r²SCAN gives monoclinic RhPt3Cu (P21/m, no. 11) a partial DOS of Rh 4d states at EF per eV and Rh atom of 1.90, a partial DOS of Pt 5d states at EF per eV and Pt atom of 1.18 and a partial DOS of Cu 3d states at EF per eV and Cu atom of 0.36.
r²SCAN gives orthorhombic NbMo2Si6 (C222, no. 21) a partial DOS of Nb 4d states at EF per eV and Nb atom of 0.55, a partial DOS of Mo 4d states at EF per eV and Mo atom of 0.62 and a partial DOS of Si 3p states at EF per eV and Si atom of 0.046.
r²SCAN gives tetragonal SrAu2Zn4 (P42/mnm, no. 136) a partial DOS of Sr 4d states at EF per eV and Sr atom of 0.54, a partial DOS of Au 5d states at EF per eV and Au atom of 0.049 and a partial DOS of Zn 3d states at EF per eV and Zn atom of 0.007.
r²SCAN gives monoclinic Sc4GeSbTe2 (P2/m, no. 10) a partial DOS of Sc 3d states at EF per eV and Sc atom of 0.54, a partial DOS of Ge 4s states at EF per eV and Ge atom of 0.002, a partial DOS of Ge 4p states at EF per eV and Ge atom of 0.057, a partial DOS of Sb 5s states at EF per eV and Sb atom of 0.003, a partial DOS of Sb 5p states at EF per eV and Sb atom of 0.055 and a partial DOS of Te 5s states at EF per eV and Te atom of 0.002.
r²SCAN predicts that orthorhombic La2Mg4CoPd (Amm2, no. 38) has a partial DOS of La 5d states at EF per eV and La atom of 0.93, a partial DOS of La 4f states at EF per eV and La atom of 0.10, a partial DOS of Co 3d states at EF per eV and Co atom of 0.49 and a partial DOS of Pd 4d states at EF per eV and Pd atom of 0.090.
r²SCAN predicts that tetragonal Sc2WRh9 (P4/mmm, no. 123) has a partial DOS of Sc 3d states at EF per eV and Sc atom of 0.58, a partial DOS of W 5d states at EF per eV and W atom of 0.73 and a partial DOS of Rh 4d states at EF per eV and Rh atom of 0.73.
r²SCAN predicts that orthorhombic Fe2Al (Cmcm, no. 63) has a partial DOS of Fe 3d states at EF per eV and Fe atom of 0.48 and a partial DOS of Al 3p states at EF per eV and Al atom of 0.22.
r²SCAN gives tetragonal LiLa2Pt4Ge3 (P-4m2, no. 115) a partial DOS of La 5d states at EF per eV and La atom of 0.65, a partial DOS of La 4f states at EF per eV and La atom of 0.079, a partial DOS of Pt 5d states at EF per eV and Pt atom of 0.33, a partial DOS of Ge 4s states at EF per eV and Ge atom of 0.035 and a partial DOS of Ge 4p states at EF per eV and Ge atom of 0.40.
r²SCAN gives orthorhombic Y5Pd4Ge6 (Immm, no. 71) a partial DOS of Y 4d states at EF per eV and Y atom of 0.38, a partial DOS of Pd 4d states at EF per eV and Pd atom of 0.13, a partial DOS of Ge 4s states at EF per eV and Ge atom of 0.010 and a partial DOS of Ge 4p states at EF per eV and Ge atom of 0.17.
r²SCAN predicts that tetragonal Pr6Fe13Ag (I4/mcm, no. 140) has a partial DOS of Pr 5d states at EF per eV and Pr atom of 1.04, a partial DOS of Fe 3d states at EF per eV and Fe atom of 0.54 and a partial DOS of Ag 4d states at EF per eV and Ag atom of 0.047.
r²SCAN gives CuAuAl (I4mm) a partial DOS of Cu 3d states at EF per eV and Cu atom of 0.065, a partial DOS of Au 5d states at EF per eV and Au atom of 0.055 and a partial DOS of Al 3p states at EF per eV and Al atom of 0.26.
r²SCAN predicts that orthorhombic Mg5Pd6Au (Immm, no. 71) has a partial DOS of Pd 4d states at EF per eV and Pd atom of 0.081 and a partial DOS of Au 5d states at EF per eV and Au atom of 0.060.